{"formula": "Ge3Si3N8", "sg": "No. 146", "xc": "DFT-PBEsol", "Voigt–Reuss–Hill shear modulus [GPa]": 121.1, "E_Hill [GPa]": 308.9, "elastic stiffness coefficient c11 [GPa]": 423.6, "elastic stiffness coefficient c12 [GPa]": 144.9, "elastic stiffness coefficient c13 [GPa]": 114.4}